Computed values

We ran r2SCAN+SOC on Cr₂Ni₉Ge (P4/mmm, #123) and found that its orbital moment μL of Cr for spins parallel to the c axis is 0.007 Bohr magnetons and its orbital moment per Cr atom (M ∥ a) is 0.006 Bohr magnetons.
We ran r2SCAN+SOC on MnPt₆Ga (P4/mmm, #123) and found that its orbital moment μL of Mn for spins parallel to the c axis is 0.025 Bohr magnetons and its orbital moment μL of Mn with magnetisation parallel to [110] is 0.030 Bohr magnetons.
We ran r2SCAN+SOC on CrMnInC (P-3m1, #164) and found that its orbital moment μL of Cr for spins parallel to the c axis is -0.013 Bohr magnetons, its orbital moment μL of Mn for spins parallel to the c axis is 0.022 Bohr magnetons, its orbital moment per Cr atom (M ∥ a) is -0.015 Bohr magnetons and its orbital moment per Mn atom (M ∥ a) is 0.024 Bohr magnetons.
We ran r2SCAN+SOC on BaCoRhP₂ (I-4m2, #119) and found that its orbital moment μL of Co for spins parallel to the c axis is 0.028 Bohr magnetons and its orbital moment μL of Co with magnetisation parallel to [110] is 0.040 Bohr magnetons.
When Na₃VBr₆ (C2, #5) is calculated with r2SCAN+SOC, the local orbital moment on V with [1 0 0.06] as the spin quantisation axis is -0.032 Bohr magnetons.
We ran r2SCAN+SOC on Ti2Co7 (Fmmm) and found that its orbital moment μL of Ti for spins parallel to the c axis is -0.027 Bohr magnetons and its orbital moment per Ti atom (M ∥ a) is -0.029 Bohr magnetons.
We ran r2SCAN+SOC on MgMnGa2 (P4/mmm) and found that its orbital moment μL of Mn for spins parallel to the c axis is 0.019 Bohr magnetons and its orbital moment per Mn atom (M ∥ a) is 0.015 Bohr magnetons.
We ran r2SCAN+SOC on Mn₂CoNi₂PtAl₂ (P-4m2, #115) and found that its orbital moment per Pt atom (M ∥ a) is 0.034 Bohr magnetons and its orbital moment per Al atom (M ∥ a) is -0.002 Bohr magnetons.
We ran r2SCAN+SOC on La₂Fe₂Al (P4/mbm, #127) and found that its orbital moment μL of La for spins parallel to the c axis is -0.012 Bohr magnetons, its orbital moment μL of Fe for spins parallel to the c axis is 0.043 Bohr magnetons, its orbital moment μL of Al for spins parallel to the c axis is -0.006 Bohr magnetons, its orbital moment per La atom (M ∥ a) is -0.013 Bohr magnetons, its orbital moment per Fe atom (M ∥ a) is 0.046 Bohr magnetons and its orbital moment per Al atom (M ∥ a) is -0.002 Bohr magnetons.
When Y₃Co₇Zn₂ (R-3m, #166) is calculated with r2SCAN+SOC, the orbital moment μL of Zn for spins parallel to the c axis is 0.000 Bohr magnetons and the orbital moment per Zn atom (M ∥ a) is -0.002 Bohr magnetons.
We ran r2SCAN+SOC on C₅H₈Cl₃MnNO (P2₁/c, #14) and found that its local orbital moment on Mn with [−0.64 0 1] as the spin quantisation axis is 0.004 Bohr magnetons and its local orbital moment on Mn with [1 0 0.68] as the spin quantisation axis is 0.004 Bohr magnetons.
When Mn₂VGa (P4/mmm, #123) is calculated with r2SCAN+SOC, the orbital moment μL of Mn for spins parallel to the c axis is 0.010 Bohr magnetons, the orbital moment μL of Ga for spins parallel to the c axis is -0.004 Bohr magnetons, the orbital moment per Mn atom (M ∥ a) is 0.010 Bohr magnetons and the orbital moment per Ga atom (M ∥ a) is -0.001 Bohr magnetons.
When Ba2InRuO6 (Fm-3m) is calculated with r2SCAN+SOC, the orbital moment μL of Ru for spins parallel to the c axis is -0.021 Bohr magnetons and the orbital moment per Ru atom (M ∥ a) is -0.019 Bohr magnetons.
When CaMnCuC (P4/nmm, #129) is calculated with r2SCAN+SOC, the orbital moment μL of Mn for spins parallel to the c axis is 0.023 Bohr magnetons and the orbital moment per Mn atom (M ∥ a) is 0.011 Bohr magnetons.
When Mn₂SnF₆ (C2/m, #12) is calculated with r2SCAN+SOC, the local orbital moment on Mn with [1 −0.47 0.93] as the spin quantisation axis is 0.002 Bohr magnetons and the local orbital moment on Mn with [−0.10 0.69 1] as the spin quantisation axis is 0.002 Bohr magnetons.
When FeCo₁₄Ge (P4/mmm, #123) is calculated with r2SCAN+SOC, the orbital moment μL of Fe for spins parallel to the c axis is 0.055 Bohr magnetons and the orbital moment per Fe atom (M ∥ a) is 0.058 Bohr magnetons.